With r2SCAN+rVV10, we obtain for Na(H2)(SH) (Pmc21) an electron mass (along a) of 0.40 m_e, an electron mass (along c) of 0.50 m_e and an electron mass (along b) of 44 m_e.
With r2SCAN+U, we obtain for Ac2MgVO6 (R-3) an electron mass (in the ab plane) of 10 m_e and an electron mass (along c) of 5.9 m_e.
With r2SCAN+rVV10, we obtain for MgTe (#166) an electron mass (in the ab plane) of 0.32 m_e and an electron mass (along c) of 0.69 m_e.
Calculations on Ba₂PuHfO₆ (#148) with r²SCAN yield an electron mass (in the ab plane) of 40 m_e.
Calculations on C12H11ClN4O2Pd (C2/m) with r2SCAN+rVV10 yield an electron mass (at 7° from c) of 2.4 m_e, an electron mass (along b) of 4.0 m_e and an electron mass (at 7° from the normal to the bc plane) of 17 m_e.
Calculations on Na₂Si₃O₇ (#14) with r²SCAN yield an electron mass (at 9° from a) of 0.51 m_e and an electron mass (across that direction) of 0.53 m_e.
Calculations on RbAg(SO₄)₂ (#12) with r²SCAN yield an electron mass (along b) of 0.96 m_e and an electron mass (at 2° from the normal to the bc plane) of 20 m_e.
Calculations on LaAuO (#129) with r²SCAN yield an electron mass (in the ab plane) of 0.19 m_e and an electron mass (along c) of 18 m_e.
Calculations on Na₄Sc₃TcO₈ (#166) with r²SCAN yield an electron mass (in the ab plane) of 6.2 m_e and an electron mass (along c) of 5.6 m_e.
Calculations on K₂CaSnTe₄ (#121) with r2SCAN+rVV10 yield an electron mass (in the ab plane) of 0.45 m_e and an electron mass (along c) of 0.42 m_e.
Calculations on Ag(AsF₆)F (#74) with r²SCAN yield an electron mass (along a) of 0.76 m_e and an electron mass (along b) of 36 m_e.
Calculations on AgTcO4Br (C2/m) with r²SCAN yield an electron mass (along c) of 1.3 m_e, an electron mass (along b) of 2.0 m_e and an electron mass (normal to the bc plane) of 27 m_e.
Calculations on monoclinic FeAsO4 (P21/c) with r2SCAN+U yield an electron mass (at 3° from a) of 25 m_e and an electron mass (along b) of 33 m_e.
With r²SCAN, we obtain for Pr2Ta2O7Cl2 (C2/m) an electron mass (along b) of 1.3 m_e, an electron mass (at 10° from c) of 12 m_e and an electron mass (at 10° from the normal to the bc plane) of 15 m_e.
Calculations on NaV2O6H (C2/c) with r²SCAN yield an electron mass (at 3° from c) of 2.1 m_e, an electron mass (along b) of 4.8 m_e and an electron mass (at 3° from the normal to the bc plane) of 8.1 m_e.
With r²SCAN, we obtain for Zn₂AlAsO₆ (#15) an electron mass (at 6° from the normal to the ab plane) of 0.34 m_e and an electron mass (across that direction) of 0.32 m_e.
With r2SCAN+rVV10, we obtain for Cs₂TcICl₅ (#107) an electron mass (in the ab plane) of 7.1 m_e.
Calculations on NaUBr₆ (#15) with r2SCAN+rVV10 yield an electron mass (along a) of 22 m_e and an electron mass (along b) of 29 m_e.
Calculations on RuIrF₆ (#149) with r²SCAN yield an electron mass (in the ab plane) of 30 m_e.
With r2SCAN+U, we obtain for CrP₂O₆ (#15) an electron mass (at 10° from the normal to the bc plane) of 26 m_e and an electron mass (along b) of 48 m_e.
With r2SCAN+rVV10, we obtain for Sr₂GeTe₄ (#11) an electron mass (along c) of 0.23 m_e, an electron mass (along b) of 0.55 m_e and an electron mass (normal to the bc plane) of 1.7 m_e.
Calculations on CsK2Mo3F12 (R-3m) with r2SCAN+U yield an electron mass (in the ab plane) of 1.1 m_e and an electron mass (along c) of 34 m_e.
Calculations on CsAlBP₂O₈(OH) (#14) with r²SCAN yield an electron mass (at 18° from c) of 0.61 m_e, an electron mass (along b) of 0.68 m_e and an electron mass (at 18° from the normal to the bc plane) of 0.69 m_e.
With r²SCAN, we obtain for alpha-KYbW₂O₈ an electron mass (normal to the bc plane) of 31 m_e.